With r2SCAN+rVV10, we obtain for one Mo adatom on strained Ta(110) (ε_xx = ε_yy = +3%) (remark: the program warned about an electronic state) a shortest interatomic distance to Ta at the equilibrium adsorption site (lowest in energy) of 2.49 Å, an adatom height at the lowest-energy site, relative to the outermost atom of the clean surface of 1.42 Å, a Bader charge q in the most favorable site of -0.65 e and a magnitude of the adatom's Hirshfeld magnetic moment (spin only) at the lowest-energy site of 0.01 μB.